Relaxed structures from a DFT study of the etch step *NH + HI(g) → I (held as an anion, near the surface but with no covalent bond to it) + *NH-H (HI splitting its H-I bond) on GaN(10-10), with one NH2 on each top Ga and one H on each top N

They can include metastable forms, forms that only their symmetry keeps from distorting, and reference structures, such as a clean host or a free molecule. Many lattices were held, and may come from another functional. Learned potentials proposed many of the starting structures, and made any amorphous part.

A slab (48 Ga, 37 H, 1 I and 60 N atoms), relaxed in r2SCAN+rVV10 with the first 72 atoms held:
146
Lattice="10.8451 0 0 -4.9375 9.0948 0 0 0 27.5" pbc="T T F"
H 2.153 0.94 6
H 4.947 2.454 6.001
H 7.739 3.969 6
H -0.313 5.485 6.001
H 2.476 7.003 6
H 5.271 8.517 6.001
H 4.32 0.944 6.148
H 7.113 2.458 6.148
H -0.94 3.975 6.149
H 1.854 5.49 6.149
H 4.644 7.007 6.148
H -3.407 8.523 6.148
N 1.445 0.383 6.471
N 4.237 1.899 6.471
N 7.03 3.414 6.471
N -1.023 4.93 6.472
N 1.769 6.446 6.472
N 4.561 7.962 6.471
H 8.385 1.216 7.479
H 0.332 2.733 7.479
H 3.125 4.248 7.479
H 5.918 5.764 7.479
H -2.135 7.279 7.479
H 0.656 8.796 7.479
Ga 1.394 0.711 8.309
Ga 4.186 2.227 8.309
Ga 6.979 3.743 8.309
Ga -1.074 5.258 8.309
Ga 1.718 6.775 8.31
Ga 4.51 8.29 8.309
N 8.537 0.934 8.448
N 0.484 2.45 8.448
N 3.276 3.966 8.448
N 6.068 5.481 8.448
N -1.985 6.997 8.448
N 0.807 8.513 8.448
Ga 6.809 0.778 9.312
N 3.084 0.95 9.274
Ga -1.244 2.294 9.312
N 5.876 2.466 9.274
Ga 1.548 3.81 9.312
N 8.668 3.982 9.274
Ga 4.341 5.326 9.312
N 0.615 5.498 9.275
Ga -3.712 6.841 9.312
N 3.407 7.013 9.274
Ga -0.92 8.357 9.312
N 6.199 8.529 9.274
N 7.122 0.198 11.127
Ga 2.79 1.514 11.105
N -0.93 1.714 11.127
Ga 5.582 3.03 11.106
N 1.862 3.23 11.127
Ga 8.374 4.546 11.106
N 4.654 4.745 11.127
Ga 0.321 6.062 11.106
N -3.399 6.261 11.127
Ga 3.113 7.577 11.106
N -0.607 7.777 11.128
Ga 5.905 9.093 11.105
Ga 5.421 0.001 12.048
N 1.697 0.198 12.031
Ga 8.213 1.517 12.047
N 4.489 1.714 12.031
Ga 0.16 3.033 12.048
N 7.282 3.229 12.032
Ga 2.952 4.549 12.048
N -0.771 4.745 12.031
Ga 5.745 6.064 12.048
N 2.021 6.261 12.031
Ga -2.309 7.58 12.048
N 4.813 7.777 12.031
Ga 1.399 0.76 13.864
N 8.516 0.957 13.877
Ga 4.187 2.276 13.866
N 0.465 2.472 13.878
Ga 6.98 3.789 13.871
N 3.255 3.987 13.879
Ga -1.075 5.306 13.869
N 6.049 5.502 13.885
Ga 1.712 6.822 13.866
N -2.006 7.018 13.882
Ga 4.509 8.337 13.863
N 0.783 8.535 13.878
Ga 6.813 0.761 14.8
N 3.101 0.959 14.787
Ga -1.238 2.278 14.803
N 5.884 2.478 14.802
Ga 1.551 3.793 14.803
N -2.167 3.993 14.801
Ga 4.347 5.298 14.802
N 0.621 5.506 14.799
Ga -3.699 6.816 14.808
N 3.419 7.013 14.781
Ga -0.914 8.334 14.813
N -4.63 8.528 14.777
Ga -0.006 0.03 16.586
N 7.103 0.198 16.619
Ga 2.783 1.543 16.605
N 9.909 1.718 16.623
Ga 5.583 3.044 16.633
N 1.864 3.242 16.629
Ga -2.461 4.542 16.639
N 4.646 4.743 16.65
Ga 0.302 6.081 16.628
Ga 3.091 7.605 16.592
N -0.63 7.772 16.644
N 7.449 6.246 16.663
N 1.707 0.19 17.459
N 4.503 1.691 17.503
N 7.305 3.184 17.508
N -0.739 4.708 17.518
Ga 5.739 6.069 17.526
N 2.031 6.259 17.488
N 4.825 7.764 17.462
Ga 8.236 1.449 17.601
Ga 0.187 2.971 17.615
Ga 2.934 4.538 17.593
Ga -2.313 7.576 17.629
Ga 0.497 9.045 17.61
H 1.523 0.591 18.391
H 1.832 6.658 18.419
H 4.644 8.184 18.388
H 4.344 1.986 18.468
H 7.24 3.453 18.5
H -0.935 4.956 18.496
N 8.616 0.671 19.278
N 0.632 2.239 19.297
N 0.819 8.381 19.34
N 3.272 4.174 19.429
H 7.885 0.007 19.531
N 5.747 5.619 19.462
N -2.066 7.306 19.451
H -0.132 1.629 19.592
H 4.921 4.99 19.637
H 2.968 3.242 19.703
H -0.049 7.93 19.653
H 6.597 5.146 19.832
H -2.122 6.384 19.879
H 5.96 0.004 20.031
H 8.636 1.367 20.024
H 0.664 2.951 20.023
H 2.725 4.798 20.021
H 5.636 6.458 20.028
H -2.536 7.968 20.058
I 8.489 3.972 20.889
